Relaxed structures from a DFT study of B on P's site in GaAl3P4 (P-43m)

They can include metastable forms and reference structures, such as a clean host or a free molecule. Learned potentials proposed many of the starting structures, and made any amorphous part.

A periodic cell (Al18BGa6P23, charge -2), relaxed in r2SCAN with forces of up to 0.11 eV/Å left:
48
Lattice="-5.4726 -5.4726 5.4726 -5.4726 5.4726 5.4726 -5.4726 0 -10.9453" pbc="T T T"
Al -8.177 -0.022 -8.193
P -6.809 1.399 -6.879
P -9.542 -1.394 -6.823
Ga -10.936 -0.031 -5.472
Ga -5.496 -0.021 -5.505
Al -8.191 2.741 -5.499
Ga -10.74 -5.286 -5.282
Al -8.379 -2.902 -5.306
B -9.565 -4.096 -4.097
P -12.284 -1.396 -4.077
P -6.871 -1.391 -4.136
P -9.575 1.377 -4.109
P -4.107 1.363 -4.118
P -12.275 4.131 -4.133
Al -10.768 -2.902 -2.907
Al -5.506 -2.731 -2.743
Al -13.659 -0.022 -2.72
Al -8.216 -0.022 -2.745
Al -2.721 0.02 -2.727
Al -10.966 2.74 -2.725
P -9.605 -1.39 -1.397
P -4.101 -1.375 -1.376
P -6.845 1.37 -1.376
P -9.553 4.125 -1.408
P -15.068 -1.344 -1.342
P -12.349 1.398 -1.347
Al -8.213 -2.732 -0.031
Ga -10.98 -0.022 -0.029
Ga -5.464 0.009 0.001
Al -8.23 2.748 -0.018
P -6.84 -1.373 1.365
P -12.351 -1.346 1.391
P -9.595 1.367 1.357
P -4.084 1.37 1.376
P -6.844 4.098 1.366
Al -13.853 0.165 2.565
Al -10.958 -2.724 2.711
Al -8.214 0.009 2.727
Al -5.47 -2.735 2.763
Al -5.45 2.751 2.751
P -6.808 -4.131 4.131
P -9.576 -1.372 4.102
P -12.346 1.344 4.071
P -6.837 1.368 4.102
Al -8.173 -2.733 5.467
Ga -10.958 0.019 5.459
Al -8.189 2.751 5.491
P -9.569 1.366 6.847

A periodic cell (Al18BGa6P23, atomic moments summing to 1 μB), relaxed in r2SCAN with forces of up to 0.14 eV/Å left:
48
Lattice="-5.4726 -5.4726 5.4726 -5.4726 5.4726 5.4726 -5.4726 0 -10.9453" pbc="T T T"
Al -8.233 -0.044 -8.167
P -6.839 1.356 -6.864
P -9.572 -1.446 -6.766
Ga -10.946 -0.013 -5.469
Ga -5.469 -0.009 -5.495
Al -8.212 2.75 -5.492
Ga -10.938 -5.316 -5.309
Al -8.215 -2.861 -5.328
B -9.583 -4.144 -4.163
P -12.309 -1.396 -4.106
P -6.819 -1.383 -4.105
P -9.573 1.373 -4.109
Al -10.911 -2.863 -2.857
Al -8.194 -0.006 -2.757
Al -13.675 -0.012 -2.717
Al -2.737 0.01 -2.729
Al -10.949 2.75 -2.74
P -9.556 -1.438 -1.447
P -4.09 -1.365 -1.363
P -12.307 1.364 -1.355
P -6.842 1.371 -1.378
P -9.557 4.173 -1.45
P -15.074 -1.305 -1.31
Ga -10.921 -0.042 -0.057
Al -8.197 -2.745 -0.013
Ga -5.475 0.005 0.009
Al -8.203 2.777 -0.046
P -12.32 -1.345 1.339
P -9.559 1.37 1.318
P -9.582 -4.095 1.365
P -6.839 -1.378 1.372
P -1.383 -1.359 1.383
P -4.114 1.369 1.41
P -6.848 4.113 1.369
Al -13.692 0.15 2.605
Al -10.96 -2.72 2.725
Al -8.207 0.008 2.721
Al -10.911 2.74 2.728
Al -5.473 -2.753 2.755
Al -5.481 2.769 2.771
P -6.857 -4.097 4.123
P -9.583 -1.364 4.093
P -12.299 1.384 4.08
P -6.844 1.366 4.107
Al -8.234 -2.735 5.474
Ga -10.951 -0.002 5.463
Al -8.202 2.739 5.481
P -9.57 1.361 6.843

A periodic cell (Al18BGa6P23, charge +2), relaxed in r2SCAN with forces of up to 0.23 eV/Å left:
48
Lattice="-5.4726 -5.4726 5.4726 -5.4726 5.4726 5.4726 -5.4726 0 -10.9453" pbc="T T T"
P -6.894 -1.409 -9.513
P -9.598 -1.43 -6.774
P -6.942 1.301 -6.763
Ga -5.36 0.061 -5.502
Al -8.295 2.73 -5.433
Al -8.209 -2.662 -5.262
P -6.653 -1.277 -4.167
P -9.641 1.361 -4.087
B -8.949 -3.358 -3.352
Al -8.107 0.035 -2.895
Al -2.768 0.021 -2.793
Al -10.959 2.721 -2.682
Al -5.51 2.755 -2.738
Al -11.264 -2.678 -2.57
P -9.175 -1.904 -2.034
P -4.07 -1.349 -1.373
P -6.862 1.348 -1.392
P -9.577 4.103 -1.385
P -12.423 1.415 -1.337
Al -8.119 -2.815 -0.058
Ga -5.481 -0.015 -0.029
Al -8.204 2.74 -0.044
Ga -11.278 0.266 0.281
P -9.565 -4.009 1.336
P -6.851 -1.376 1.326
P -9.543 1.347 1.346
P -6.864 4.107 1.343
P -12.445 -1.343 1.421
P -4.139 1.331 1.379
Al -5.474 -2.739 2.72
Al -8.209 -0.05 2.732
Al -5.533 2.703 2.699
Al -10.888 2.772 2.731
Al -2.825 -0.037 2.773
Al -13.862 0.118 2.754
P -6.883 -4.071 4.084
P -9.569 -1.414 4.086
P -12.211 1.323 4.066
P -6.866 1.345 4.1
P -4.126 4.073 4.085
Ga -5.801 5.186 5.213
Ga -10.917 -0.063 5.436
Al -8.271 -2.772 5.495
Ga -5.491 -0.012 5.463
Al -8.24 2.701 5.463
P -6.902 -1.372 6.823
P -9.611 1.35 6.83
Al -8.264 0.015 8.21

A periodic cell (Al18BGa6P23, charge +2, atomic moments summing to 0.9 μB), relaxed in r2SCAN with forces of up to 0.12 eV/Å left:
48
Lattice="-5.4726 -5.4726 5.4726 -5.4726 5.4726 5.4726 -5.4726 0 -10.9453" pbc="T T T"
P -9.621 -1.443 -6.756
P -6.936 1.326 -6.804
Ga -5.405 0.031 -5.54
Al -8.287 2.717 -5.435
Al -8.234 -2.694 -5.272
P -6.693 -1.325 -4.148
P -9.631 1.339 -4.072
B -9.1 -3.253 -3.257
Al -11.233 -2.755 -2.75
Al -8.125 -0.004 -2.848
Al -2.777 0.005 -2.79
Al -5.502 2.748 -2.754
Al -10.951 2.742 -2.703
P -9.282 -1.84 -1.851
P -9.549 4.179 -1.466
P -4.074 -1.36 -1.375
P -6.854 1.352 -1.402
P -12.407 1.417 -1.326
Al -8.193 2.778 -0.084
Al -8.102 -2.828 -0.017
Ga -5.487 -0.02 -0.03
Ga -11.167 0.185 0.181
P -9.585 -4.057 1.328
P -6.846 -1.377 1.349
P -9.519 1.366 1.31
P -1.439 -1.406 1.427
P -12.41 -1.34 1.382
P -4.14 1.326 1.377
P -6.858 4.098 1.352
Al -5.487 -2.745 2.73
Al -8.21 -0.034 2.723
Al -13.68 0.212 2.743
Al -10.881 2.744 2.73
Al -5.531 2.693 2.705
Al -2.829 -0.042 2.791
P -6.896 -4.085 4.087
P -9.58 -1.404 4.077
P -12.159 1.337 4.131
P -6.874 1.348 4.101
P -4.13 4.074 4.092
Ga -5.817 5.176 5.207
Al -8.282 -2.763 5.483
Ga -10.891 -0.07 5.487
Ga -5.511 -0.007 5.473
Al -8.251 2.695 5.467
P -6.94 -1.343 6.811
P -9.603 1.356 6.858
Al -8.259 0.022 8.227

A periodic cell (Al18BGa6P23, charge +4), relaxed in r2SCAN with forces of up to 0.16 eV/Å left:
48
Lattice="-5.4726 -5.4726 5.4726 -5.4726 5.4726 5.4726 -5.4726 0 -10.9453" pbc="T T T"
P -6.975 1.336 -6.788
P -9.619 -1.517 -6.681
Ga -5.485 0.036 -5.482
Ga -10.967 -0.033 -5.429
Al -8.282 2.679 -5.362
Al -8.129 -2.838 -5.336
P -6.813 -1.369 -4.105
P -9.666 1.349 -4.035
Al -8.186 0.02 -2.776
Al -5.451 -2.704 -2.732
Al -2.852 0.035 -2.742
Al -10.933 2.81 -2.691
Al -11.339 -2.436 -2.398
P -9.571 4.276 -1.492
P -6.828 -4.05 -1.388
P -9.496 -1.436 -1.435
P -4.131 -1.344 -1.355
P -6.882 1.414 -1.392
P -12.302 1.268 -1.317
P -14.72 -0.818 -0.805
Ga -0.44 -0.193 -0.147
Al -8.241 2.836 -0.09
Al -8.195 -2.764 0.036
Ga -10.716 -0.012 -0.035
Ga -5.544 -0.008 -0.024
B -13.502 0.307 0.31
P -12.301 -1.29 1.247
P -9.538 1.441 1.345
P -9.652 -4.048 1.358
P -6.871 -1.356 1.39
P -4.157 1.324 1.408
P -6.915 4.187 1.353
P -1.506 -1.41 1.481
Al -5.83 2.484 2.469
Al -13.588 0.157 2.634
Al -8.229 0.016 2.736
Al -10.939 -2.691 2.794
Al -5.526 -2.729 2.771
Al -2.882 -0.062 2.847
P -6.969 -4.056 4.104
P -9.603 -1.325 4.119
P -6.88 1.366 4.185
Ga -10.98 0.015 5.45
Al -8.329 -2.741 5.508
Al -8.312 2.732 5.494
P -6.949 -1.362 6.839
P -9.675 1.39 6.853
Al -8.27 0.082 8.15

A periodic cell (Al18BGa6P23, charge -1, atomic moments summing to 0.5 μB), relaxed in r2SCAN with forces of up to 0.21 eV/Å left:
48
Lattice="-5.4726 -5.4726 5.4726 -5.4726 5.4726 5.4726 -5.4726 0 -10.9453" pbc="T T T"
Al -8.198 -0.047 -8.167
P -6.845 1.385 -6.851
P -9.548 -1.451 -6.764
Ga -10.943 -0.038 -5.458
Ga -5.495 -0.015 -5.506
Al -8.218 2.753 -5.492
Ga -10.802 -5.313 -5.328
Al -8.267 -2.944 -5.294
B -9.654 -4.089 -4.112
P -12.297 -1.403 -4.072
P -6.852 -1.398 -4.119
P -9.577 1.371 -4.105
P -4.116 1.365 -4.116
Al -10.831 -2.886 -2.846
Al -5.462 -2.723 -2.741
Al -13.677 -0.023 -2.725
Al -8.214 -0.02 -2.746
Al -2.729 0.016 -2.735
Al -10.953 2.755 -2.742
P -9.554 4.182 -1.455
P -6.849 -4.095 -1.399
P -9.591 -1.399 -1.4
P -4.091 -1.365 -1.367
P -12.319 1.38 -1.364
P -6.843 1.37 -1.384
Al -8.217 2.776 -0.051
Al -8.211 -2.731 -0.017
Ga -10.941 -0.02 -0.039
Ga -5.469 0.008 0.005
P -9.574 1.383 1.334
P -6.835 -1.375 1.373
P -12.339 -1.332 1.362
P -1.35 -1.343 1.35
P -4.094 1.351 1.396
P -6.845 4.106 1.357
Al -13.753 0.204 2.549
Al -10.962 -2.716 2.715
Al -8.209 0.013 2.72
Al -5.466 2.745 2.747
Al -5.471 -2.745 2.767
P -6.831 -4.124 4.124
P -9.572 -1.373 4.097
P -6.833 1.357 4.107
P -4.14 4.132 4.126
Al -8.194 -2.743 5.481
Ga -10.95 0.008 5.454
Al -8.19 2.743 5.484
P -9.571 1.37 6.843

A periodic cell (Al18BGa6P23, charge +1, atomic moments summing to 1.5 μB), relaxed in r2SCAN:
48
Lattice="-5.4726 -5.4726 5.4726 -5.4726 5.4726 5.4726 -5.4726 0 -10.9453" pbc="T T T"
P -6.834 -1.359 -9.561
Al -8.204 -0.005 -8.194
P -9.578 -1.392 -6.821
P -6.828 1.363 -6.848
Ga -5.47 -0.011 -5.478
Al -8.21 2.74 -5.477
Ga -10.921 -5.445 -5.44
Al -8.225 -2.767 -5.446
B -9.597 -4.134 -4.137
P -12.295 -1.389 -4.11
P -6.854 -1.389 -4.098
P -9.576 1.366 -4.106
Al -10.919 -2.773 -2.767
Al -13.673 -0.006 -2.74
Al -8.203 0.005 -2.743
Al -2.741 0.003 -2.729
Al -10.941 2.741 -2.735
P -6.855 -4.093 -1.39
P -15.041 -1.352 -1.359
P -9.564 -1.389 -1.397
P -4.101 -1.366 -1.37
P -12.325 1.364 -1.362
P -6.839 1.371 -1.375
P -9.576 4.124 -1.391
Al -8.207 -2.736 -0.003
Ga -10.947 -0.01 -0.015
Ga -5.474 -0.001 0.004
Al -8.19 2.749 -0.011
P -9.57 1.373 1.346
P -9.584 -4.094 1.367
P -12.328 -1.353 1.355
P -6.84 -1.376 1.367
P -4.099 1.37 1.382
P -6.843 4.123 1.37
Al -10.952 -2.724 2.743
Al -5.468 -2.737 2.731
Al -13.707 0.041 2.697
Al -8.201 0.009 2.724
Al -10.931 2.735 2.732
Al -5.49 2.742 2.736
P -6.825 -4.094 4.119
P -9.568 -1.364 4.093
P -6.837 1.37 4.107
Al -8.216 -2.735 5.471
Ga -10.94 -0.01 5.457
Ga -5.47 -0.004 5.47
Al -8.203 2.74 5.46
P -9.571 1.368 6.837

A periodic cell (Al18BGa6P23, charge +3, atomic moments summing to 0.4 μB), relaxed in r2SCAN with forces of up to 0.16 eV/Å left:
48
Lattice="-5.4726 -5.4726 5.4726 -5.4726 5.4726 5.4726 -5.4726 0 -10.9453" pbc="T T T"
P -6.928 1.336 -6.827
P -9.581 -1.494 -6.673
Ga -5.366 0.099 -5.571
Al -8.315 2.7 -5.461
Al -8.11 -2.74 -5.181
P -6.643 -1.232 -4.184
P -9.637 1.344 -4.077
B -8.437 -3.386 -2.967
Al -8.111 0.023 -2.868
Al -5.374 -2.633 -2.797
Al -2.777 0.019 -2.781
Al -10.974 2.718 -2.71
Al -5.481 2.713 -2.741
Al -11.338 -2.503 -2.539
P -9.21 -1.89 -1.925
P -6.852 -3.996 -1.525
P -4.07 -1.34 -1.36
P -6.851 1.344 -1.393
P -12.424 1.392 -1.35
P -9.585 4.118 -1.433
Al -8.204 2.743 -0.076
Al -8.127 -2.745 0.033
Ga -5.481 -0.007 -0.012
Ga -11.213 0.246 0.224
P -9.558 -4.043 1.326
P -12.352 -1.417 1.334
P -9.536 1.367 1.33
P -6.899 4.112 1.329
P -6.827 -1.353 1.384
P -1.457 -1.427 1.438
P -4.147 1.321 1.412
Al -13.725 -0.049 2.666
Al -8.212 -0.023 2.738
Al -5.55 2.707 2.695
Al -5.483 -2.734 2.774
Al -2.838 -0.072 2.81
P -6.912 -4.073 4.101
P -9.596 -1.395 4.073
P -6.875 1.356 4.106
P -4.162 4.083 4.094
Ga -5.859 5.166 5.211
Ga -10.966 -0.083 5.421
Al -8.304 -2.773 5.512
Ga -5.5 -0.005 5.466
Al -8.263 2.692 5.466
P -6.967 -1.31 6.804
P -9.691 1.373 6.801
Al -8.34 0.039 8.196

A periodic cell (Al18BGa6P23, charge +3, atomic moments summing to 0.4 μB), relaxed in r2SCAN with forces of up to 0.16 eV/Å left:
48
Lattice="-5.4726 -5.4726 5.4726 -5.4726 5.4726 5.4726 -5.4726 0 -10.9453" pbc="T T T"
Al -8.182 -0.027 -8.111
P -6.718 1.404 -6.979
P -9.546 4.045 -6.832
P -9.715 -1.376 -6.699
Ga -5.468 0.024 -5.53
Al -8.137 2.672 -5.514
Al -8.124 -2.74 -5.401
B -10.246 -2.988 -5.263
P -6.806 -1.333 -4.097
P -9.53 1.364 -4.119
P -12.375 3.982 -3.989
Al -10.896 -2.597 -3.006
Al -2.973 -0.266 -2.994
Al -8.183 0.009 -2.731
Al -10.889 2.666 -2.713
Al -5.435 2.699 -2.706
Al -13.764 0.115 -2.629
P -9.555 -1.403 -1.454
P -6.819 1.359 -1.361
P -4.114 -1.373 -1.324
P -12.3 1.372 -1.308
P -9.567 4.072 -1.349
Al -8.21 -2.735 -0.045
Ga -10.893 -0.035 -0.039
Ga -5.497 0.003 0.03
Al -8.184 2.68 0.02
P -9.565 -4.089 1.334
P -12.242 -1.428 1.318
P -6.887 -1.378 1.359
P -9.564 1.328 1.364
P -4.095 1.294 1.431
P -6.783 4.083 1.357
Al -5.487 -2.682 2.696
Al -10.909 2.726 2.694
Al -5.466 2.684 2.743
Al -8.218 -0.021 2.755
Al -13.352 -0.319 2.995
P -9.547 -1.417 4.13
P -12.273 1.388 4.095
P -6.884 1.395 4.093
P -6.29 -3.754 4.689
Ga -5.716 5.06 5.328
Ga -10.899 -0.009 5.468
Ga -5.586 0.115 5.546
Al -8.251 2.684 5.487
Al -8.23 -2.679 5.641
P -6.975 -1.182 6.929
P -9.632 1.387 6.875

A periodic cell (Al18BGa6P23, charge +2, atomic moments summing to 1 μB), relaxed in r2SCAN with forces of up to 0.15 eV/Å left:
48
Lattice="-5.4726 -5.4726 5.4726 -5.4726 5.4726 5.4726 -5.4726 0 -10.9453" pbc="T T T"
P -6.882 -1.394 -9.53
P -9.552 4.083 -6.857
P -9.592 -1.395 -6.808
P -6.84 1.363 -6.849
Ga -5.476 0.003 -5.491
Al -8.18 -2.708 -5.447
Al -8.215 2.719 -5.449
P -12.306 -1.384 -4.106
P -9.59 1.361 -4.1
P -4.139 1.379 -4.104
P -6.833 -1.364 -4.047
B -9.176 -3.687 -3.681
Al -2.774 0 -2.758
Al -10.945 -2.708 -2.705
Al -8.203 0.036 -2.724
Al -10.938 2.72 -2.726
Al -5.49 2.749 -2.722
P -6.832 -4.057 -1.355
P -9.53 -1.366 -1.36
P -4.096 -1.362 -1.362
P -12.335 1.365 -1.35
P -6.838 1.38 -1.359
P -9.592 4.128 -1.39
Al -8.204 -2.734 0.038
Ga -10.967 -0.001 0.004
Ga -5.485 -0.011 -0.001
Al -8.205 2.746 -0.011
P -9.568 1.365 1.348
P -12.339 -1.35 1.364
P -6.841 -1.367 1.388
P -4.118 1.353 1.375
P -6.862 4.111 1.371
Al -5.463 -2.736 2.726
Al -8.211 0.002 2.739
Al -10.907 2.732 2.742
Al -5.504 2.713 2.716
Al -13.654 0.023 2.768
Al -2.77 0.007 2.759
P -6.875 -4.071 4.092
P -9.579 -1.368 4.099
P -6.85 1.366 4.112
Ga -5.772 5.187 5.198
Al -8.248 -2.732 5.499
Ga -10.947 -0.035 5.477
Ga -5.484 0.002 5.477
Al -8.238 2.709 5.464
P -9.594 1.355 6.842
Al -8.207 0.009 8.195

A periodic cell (Al18BGa6P23, charge +2, atomic moments summing to 1 μB), relaxed in r2SCAN with forces of up to 0.15 eV/Å left:
48
Lattice="-5.4726 -5.4726 5.4726 -5.4726 5.4726 5.4726 -5.4726 0 -10.9453" pbc="T T T"
Al -8.164 -0.047 -8.214
P -6.796 1.324 -6.867
Al -8.174 -2.757 -5.493
Ga -5.445 -0.026 -5.467
Al -8.191 2.685 -5.493
B -9.923 -3.804 -4.514
P -6.819 -1.419 -4.11
P -9.539 1.324 -4.118
P -4.059 1.325 -4.113
P -12.264 4.081 -4.105
Al -10.931 -2.758 -2.774
Al -8.168 -0.031 -2.752
Al -10.913 2.682 -2.764
Al -2.704 -0.066 -2.745
Al -13.65 -0.038 -2.737
Al -5.421 2.681 -2.742
P -15.014 -1.384 -1.36
P -9.525 -1.43 -1.412
P -4.072 -1.406 -1.376
P -12.292 1.326 -1.37
P -6.804 1.334 -1.385
P -9.575 4.058 -1.371
Al -8.184 -2.769 0.001
Ga -10.882 -0.028 -0.042
Ga -5.442 -0.033 -0.013
Al -8.155 2.684 0.002
P -12.251 -1.423 1.307
P -6.811 -1.401 1.343
P -9.533 1.32 1.348
P -4.078 1.325 1.382
P -6.801 4.077 1.356
Al -5.448 -2.772 2.689
Al -8.165 -0.041 2.724
Al -10.881 2.705 2.702
Al -5.453 2.707 2.73
Al -13.371 -0.293 2.979
P -6.821 -4.098 4.084
P -9.548 -1.401 4.081
P -4.12 -1.419 4.103
P -6.813 1.343 4.087
P -12.251 1.371 4.108
Al -8.165 2.711 5.447
Al -8.218 -2.775 5.461
Ga -10.876 -0.048 5.482
Ga -5.456 -0.006 5.455
P -6.818 -1.407 6.789
P -9.518 1.342 6.829
Ga -10.931 -0.012 10.923

A periodic cell (Al18BGa6P23, charge +4), relaxed in r2SCAN with forces of up to 0.22 eV/Å left:
48
Lattice="-5.4726 -5.4726 5.4726 -5.4726 5.4726 5.4726 -5.4726 0 -10.9453" pbc="T T T"
P -6.972 1.287 -6.791
P -9.628 -1.496 -6.7
Ga -5.401 0.022 -5.575
Al -8.33 2.712 -5.457
Al -8.17 -2.825 -5.353
P -9.655 1.348 -4.093
P -4.162 1.362 -4.117
P -6.818 -1.405 -4.049
B -7.981 -3.048 -3.012
Al -2.79 0.005 -2.767
Al -8.196 0.07 -2.799
Al -10.958 2.767 -2.76
Al -5.505 2.722 -2.731
Al -11.345 -2.55 -2.508
P -9.205 -1.892 -1.895
P -6.824 -4.027 -1.451
P -9.554 4.216 -1.533
P -12.353 1.378 -1.4
P -6.874 1.364 -1.384
P -4.085 -1.333 -1.331
Al -8.208 2.814 -0.112
Ga -5.53 -0.015 -0.002
Al -8.185 -2.794 0.064
Ga -11.17 0.251 0.212
P -12.332 -1.401 1.307
P -9.52 1.403 1.312
P -6.9 4.121 1.336
P -6.871 -1.379 1.377
P -1.475 -1.41 1.423
P -4.182 1.312 1.405
Al -13.608 0.118 2.585
Al -8.215 -0.017 2.734
Al -5.556 2.703 2.704
Al -5.519 -2.753 2.758
Al -2.872 -0.078 2.789
Al -10.795 2.78 2.752
P -6.931 -4.082 4.095
P -9.587 -1.404 4.067
P -6.882 1.348 4.11
P -4.161 4.091 4.092
Ga -5.872 5.164 5.193
Al -8.314 -2.797 5.512
Ga -10.881 -0.122 5.492
Ga -5.527 -0.02 5.481
Al -8.262 2.686 5.469
P -6.963 -1.355 6.822
P -9.664 1.374 6.828
Al -8.319 0.022 8.195

A periodic cell (Al36BGa12P47, charge -2), relaxed in r2SCAN:
96
Lattice="5.4726 10.9453 5.4726 5.4726 5.4726 -10.9453 -5.4726 10.9453 -5.4726" pbc="T T T"
Al -0.006 13.712 -13.675
P 1.394 15.071 -12.343
Al 2.721 13.693 -10.968
Ga -0.007 16.408 -10.983
Al 2.736 19.151 -10.976
Al 2.778 8.204 -10.946
Ga 0.006 10.944 -10.944
Al -2.738 13.676 -10.932
P 1.377 12.315 -9.571
P -1.363 15.047 -9.573
P 4.102 15.047 -9.582
P 1.368 17.782 -9.587
P 4.106 20.513 -9.584
P 4.132 9.545 -9.549
Al 5.646 8.041 -8.368
Al 2.777 5.458 -8.204
Al 0.014 8.204 -8.211
Al -2.731 10.931 -8.169
Al 2.753 10.917 -8.223
Al -0.018 13.66 -8.193
Al 5.479 13.679 -8.214
Al 2.729 16.412 -8.214
Al 0 19.143 -8.213
Al 5.482 19.156 -8.209
Al 2.745 21.886 -8.211
P 4.127 6.866 -6.871
P 6.825 9.549 -6.868
P 1.372 9.574 -6.836
P -1.398 12.338 -6.819
P 4.103 12.312 -6.848
P 1.365 15.044 -6.84
P 6.85 15.045 -6.838
P 4.101 17.787 -6.846
P 1.371 20.517 -6.843
P 6.853 20.516 -6.836
P 4.102 23.261 -6.841
Ga 0.001 5.471 -5.467
Al -2.729 8.239 -5.478
Al 2.751 8.187 -5.49
Ga -0.038 10.935 -5.48
Ga 5.492 10.924 -5.494
Al 2.732 13.67 -5.472
Al 8.241 13.699 -5.452
Ga -0.022 16.397 -5.453
Ga 5.484 16.42 -5.467
Al 2.738 19.149 -5.463
Ga -5.268 11.138 -5.268
Al -2.896 13.514 -5.3
P 1.373 6.842 -4.095
P -1.398 9.599 -4.08
P 4.106 9.572 -4.109
B -4.088 12.331 -4.088
P 1.359 12.309 -4.104
P 6.85 12.312 -4.107
P -1.395 15.023 -4.12
P 4.103 15.045 -4.102
P 9.608 15.072 -4.122
P 1.365 17.785 -4.096
P 6.862 17.781 -4.099
P 4.106 20.52 -4.1
Al -2.903 11.111 -2.903
Al -0.023 8.221 -2.751
Al -0.001 2.731 -2.694
Al 2.722 5.445 -2.72
Al -2.739 5.477 -2.739
Al 2.732 10.939 -2.743
Al -0.032 13.678 -2.737
Al 5.482 13.676 -2.735
Al -2.733 16.387 -2.732
Al 2.735 16.413 -2.728
Al 0.02 19.172 -2.705
P -1.369 6.839 -1.369
P 4.097 6.84 -1.369
P 1.363 9.574 -1.371
P -1.4 12.297 -1.4
P 4.099 12.314 -1.371
P 1.362 15.041 -1.368
P 6.845 15.047 -1.367
P -1.372 17.786 -1.372
P 4.105 17.789 -1.372
P 1.397 4.072 -1.341
P 1.351 20.545 -1.337
Ga -0.005 5.433 -0.005
Al 2.73 8.207 0.007
Ga 5.478 10.947 0.011
Ga -0.022 10.966 -0.022
Al 2.736 13.684 0.009
Ga 0.009 16.43 0.008
P 1.368 6.829 1.369
P 4.107 9.572 1.376
P 1.374 12.308 1.374
P 6.847 12.31 1.388
P 4.11 15.043 1.38
P 1.374 17.807 1.374
Al 2.761 10.959 2.762
P 4.132 12.286 4.132

A periodic cell (Al36BGa12P47, atomic moments summing to 1 μB), relaxed in r2SCAN:
96
Lattice="5.4726 10.9453 5.4726 5.4726 5.4726 -10.9453 -5.4726 10.9453 -5.4726" pbc="T T T"
Al 0 13.711 -13.695
P 1.386 15.1 -12.363
Al 2.731 13.701 -10.975
Ga 0.008 16.402 -10.953
Ga 5.468 16.415 -10.946
Al 2.745 19.152 -10.945
Ga 5.474 21.897 -10.94
Ga 5.531 5.653 -10.842
P 4.139 9.525 -9.576
P 1.374 12.31 -9.581
P -1.37 15.036 -9.572
P 4.094 15.043 -9.583
P 1.371 17.779 -9.581
P 4.102 20.527 -9.573
Al 5.564 8.09 -8.297
Al 2.752 10.919 -8.221
Al -0.007 13.671 -8.196
Al 5.474 13.673 -8.221
Al 2.729 16.408 -8.208
Al 0.004 19.139 -8.209
Al 5.47 19.152 -8.212
Al 2.733 21.893 -8.211
P 4.129 6.819 -6.871
P 6.848 9.528 -6.883
P 4.107 12.3 -6.857
P 6.835 15.043 -6.85
P 4.104 23.274 -6.855
P 1.382 9.56 -6.848
P -1.388 12.296 -6.816
P 1.365 15.035 -6.834
P 4.094 17.785 -6.848
P 1.367 20.517 -6.846
P 6.837 20.527 -6.846
Ga 0.003 5.48 -5.474
Al -2.751 8.239 -5.474
Al 2.756 8.193 -5.485
Ga 0.011 10.934 -5.475
Ga 5.479 10.92 -5.5
Al 2.741 13.668 -5.473
Al 8.218 13.692 -5.479
Ga -0.01 16.406 -5.466
Ga 5.469 16.415 -5.477
Al 2.728 19.148 -5.47
Al 8.206 19.15 -5.487
Ga 5.465 21.897 -5.479
Al -2.79 13.56 -5.35
P 1.381 6.83 -4.092
P -1.389 9.612 -4.104
P 4.115 9.562 -4.113
B -4.122 12.241 -4.138
P 1.379 12.308 -4.099
P 6.843 12.308 -4.122
P -1.38 15.017 -4.097
P 4.102 15.045 -4.105
P 9.588 15.076 -4.128
P 1.36 17.789 -4.09
P 6.838 17.787 -4.108
P 4.097 20.523 -4.107
Al -2.776 11.109 -2.823
Al -0.004 2.732 -2.727
Al 2.735 5.435 -2.712
Al -0.013 8.222 -2.744
Al 2.743 10.931 -2.74
Al 0.016 13.684 -2.723
Al 5.472 13.67 -2.744
Al -2.73 16.404 -2.736
Al 2.74 16.422 -2.731
Al 8.206 16.402 -2.749
Al 0 19.174 -2.714
Al 5.469 19.152 -2.742
Al 2.722 21.877 -2.725
P -1.368 6.838 -1.375
P 4.096 6.829 -1.368
P 1.366 9.571 -1.372
P -1.361 12.324 -1.368
P 4.102 12.309 -1.372
P 6.836 15.043 -1.374
P 1.379 15.056 -1.361
P -1.372 17.787 -1.373
P 4.099 17.802 -1.364
P 1.38 4.041 -1.313
P 1.34 20.565 -1.335
Ga -0.001 5.456 -0.004
Al 2.733 8.2 0.001
Ga 5.477 10.944 0.002
Al 2.741 13.679 0.007
Al 8.205 13.675 -0.003
P 1.371 6.827 1.366
P 4.105 9.57 1.363
P 1.368 12.311 1.368
P 6.843 12.315 1.374
P 4.112 15.053 1.367
P 1.37 17.799 1.37
Al 2.735 10.937 2.731
Al 2.734 16.419 2.729
P 4.088 12.312 4.09
